* β-Si3N4(0001) with 6.0 NH2 and 6.0 NH per nm², surface N atom (bonded to Si, and to Mo of the adsorbate; accepting an H bond from N; level with the adsorbate-free surface's top heavy atom) beside the adsorbed product of the step N-H* + MoCl5 → N-MoCl4* + HCl, coverage 0.67 per nm²: r2SCAN on r2SCAN+rVV10 geometries (remark: the product may have lower forms) ground-state Bader charge of N -1.42 e, Bader charge on core-ionised N, counting the hole's positive charge -1.22 e
* free-standing (110) slab of polar orthorhombic (Pca21) HfO2 with 8 cation layers, polar c axis, coverage of 3 H2O per 36 Å² on each face: r2SCAN+rVV10 (remark: not checked against measurements) bulk-normalized polar displacement at the slab center (component along the bulk polarization) 96 %, modulus of the in-plane polar displacement uIP (cations relative to anions, slab centre) 0.276 Å, mid-film cation–anion polar displacement (out-of-plane magnitude) 0.000 Å
* a rearranged form of amorphous SiO2 with OH, after adsorbing 2.8 HCl per nm², 1.45 nm² cell: r2SCAN+rVV10 (remark: a rebuilt layer, which a real surface needn't reach; one patch of a glass that a learned potential made) initial-state mean Bader charge of the surface oxygen atoms that go on to bond 1 added H -1.69 e, final-state mean Bader charge of surface oxygen bonded to 1 added H -1.49 e, initial mean bond distance to back-bonded Si neighbors, intact bonds, for surface O that takes up 1 added H 1.637 Å, average length of the unbroken O–Si back bonds after surface modification, for surface O atoms with 1 added H attached 1.614 Å
* Σ85 (11 7 0)[001] symmetric tilt grain boundary in bcc W: GGA-PBEsol (remark: not checked against measurements) work of separation, W_sep 5.28 J/m²
* alpha-aluminum(III) oxide, S_O, M_tot = 1 μ_B at q = +3, M_tot = 0 μ_B at q = +2, metastable state at q = +2: HSE06 + one-dimensional multiphonon theory (remark: it has rearranged away from the named sites; one charge is never the lowest (negative U); one vibration describes it poorly; the repulsion is overstated; such values missed their lab check badly, and real capture can be far faster) direct nonradiative multiphonon hole capture cross section at T = 300 K, initial charge state +2 3.3e-19 cm², direct nonradiative multiphonon hole capture cross section at T = 150 K, initial charge state +2 9.2e-21 cm², direct nonradiative multiphonon hole capture cross section at T = 450 K, initial charge state +2 1.7e-18 cm², Cp (300 K, direct multiphonon capture, defect charge q = +2 before capture) 2.7e-12 cm³/s, Ea(σp) near 300 K, q = +2 before capture 0.12 eV
* indium gallium zinc oxide in P2/m, Zn_Ga, ordered-cation model, N↑ − N↓ equivalent to 2 μB at q = +1 and 1 μB at q = 0, q = +1 not in its lowest-energy configuration but a metastable one: DD-r2SCAN (remark: from an extrapolated curve; such barriers missed their lab check, and real ones can be far lower) electron capture barrier Eb (classical, CCD, initial charge state q = +1) 1.08 eV, Marcus barrier height for electron trapping at the defect with charge +1 1.48 eV, classical barrier for hole capture at charge state 0 (configuration-coordinate diagram) 0.02 eV, Marcus barrier height for hole trapping at the defect with charge 0 0.04 eV
* gas-phase dissociative electron attachment e⁻ + IrCp(C2H4) → Ir(C2H4) + Cp⁻: B2GP-PLYP-D3(BJ)//ωB97X-D3(BJ) (remark: not checked against measurements) thermodynamic threshold (T = 0 K) 2.21 eV
* diamond cubic elemental silicon in Fd-3m, Au_i, charge 0, spin 1/2, about Td symmetry, nucleus: Au with 10 Si at 2.49 to 2.79 Å, part of the defect and with the most spin: HSE06 hybrid DFT (remark: this charge is never the stable one; probably depends on the cell's size) atomic spin population (Voronoi partitioning) 0.126 electrons, PAW-sphere s spin population of the atom 0.115 electrons, p contribution to the site's PAW-sphere spin magnetisation 0.002 electrons
* the gas-phase dissociative ionization e⁻ + NMe2Pr → nPr⁺ (rearranged) + NMe2 + 2 e⁻, parent molecule: N,N-dimethylpropylamine: ωB97M-V//ωB97X-D3(BJ) thermodynamic threshold (T = 0 K) 10.36 eV
* the reaction H2O* + O* → 2 OH* on Si-terminated CoSi2(111): optB88-vdW//rev-vdW-DF2 (remark: the same calculation in rev-vdW-DF2 missed its lab check; no saddle, as the path falls straight to the products; the top lies below the separated reactants or products) maximum energy along the proposed reaction path, relative to the separately adsorbed reactants -0.22 eV
* TiO2 anatase, (001) film strained 50% of the way to the lattice of CaRuO3, space group I41/amd, the ideal anatase cell's axes a ≤ b: r2SCAN+rVV10 (remark: this method missed its lab check; r2SCAN+rVV10 missed a lab check of how strain shifts anatase's soft mode) soft-mode frequency along the a axis 227 cm-1, soft-mode frequency along the b axis 227 cm-1, soft-mode frequency along the c axis 344 cm-1, relative weight of the soft mode in the phonon part of the permittivity (E ∥ a) 0.87, fraction of the b-axis ionic permittivity due to the soft mode 0.87, Δε_soft/ε_ion along c 1
* gas-phase reaction Sr(dmamp)2 → Sr(dmamp) + dmamp, dmamp: 1-dimethylamino-2-methyl-2-propoxo: a collision-limit estimate on ωB97M-V//PBE0-D3(BJ) (remark: not checked against measurements) log10(k∞,max/s⁻¹) at 200 °C -27.3, log10(k∞,max/s⁻¹) at 300 °C -18.8, log10(k∞,max/s⁻¹) at 400 °C -12.8
* F-43m 3C-SiC with 1.56% Ge occupancy of the C site (7.6×10²⁰ cm⁻³), regularly spaced neutral dopants, constrained to the pristine r2SCAN cell: r2SCAN meta-GGA (remark: not checked against measurements) mean stress-free linear lattice strain 0.428 %, solute lattice expansion coefficient (linear strain per solute number density) 5.66 Å3, calculated shift in band-gap energy when only the dopants' lattice strain is included 0.008 eV
* isolated neutral Co–Bi diatomic system, lowest-energy electronic solution found, classical scattering integral over the repulsive part of the pair potential, energy as ECM: scalar-relativistic LDA (remark: not checked against measurements) cross section for momentum transfer at an energy of 100 eV 4.68 Å², cross section for momentum transfer at an energy of 300 eV 3.03 Å², cross section for momentum transfer at an energy of 1000 eV 1.69 Å², cross section for momentum transfer at an energy of 3000 eV 0.937 Å²
* clean GaN(10-10), etch step Cl2(g) → Cl (on 1 Ga and 1 N) + Cl (on 1 Ga) (Cl2 breaking its Cl-Cl bond), surface unit cell of 0.99 nm²: HSE06-D3(BJ)//r2SCAN+rVV10 (remark: not checked against measurements) binding energy of the reactant on the surface before reaction (negative if bound) -0.76 eV, ΔE from the separated reactants to the product -2.52 eV
* activated complex in the gas-phase protolytic reaction between MoF6 and HCl that yields MoClF5 and HF, singlet-state reaction: ωB97X-D3(BJ) d(Mo–F) of the breaking bond 2.07 Å, Mayer bond order (MBO) of the Mo–F bond being broken 0.55, d(H–Cl) of the breaking bond 1.46 Å, Mayer bond order (MBO) of the H–Cl bond being broken 0.59, length of the developing molybdenum–chlorine bond 2.64 Å, Mayer bond order of the developing molybdenum–chlorine bond 0.68